DFT results

When LaBrCl<sub>2</sub> (No. 6) is calculated with revPBE (remark: doubtful: it includes the strain energy of another functional's geometry), the energy of formation is -2.20 eV/atom. We ran DFT (LDA) on VPtNi (No. 47) (ε<sub>biax</sub> = -1.5% in the (001) plane) and found that its density of states within about 0.2 eV of the Fermi level is 0.771 states/eV per atom. When Mg<sub>6</sub>As<sub>3</sub>P (No. 166) is calculated with PET-MAD-S 1.6 (machine-learned potential), the lowest optical phonon at the zone centre (negative if imaginary) is -39.86 cm⁻¹. We ran DFT-PBE on AuSn<sub>8</sub>Sb (No. 21) (ε<sub>biax</sub> = -2.4% in the (001) plane) and found that its energy relative to the unstrained cell is 4.195 meV/atom and its mean in-plane stress, positive in tension is -0.811 GPa.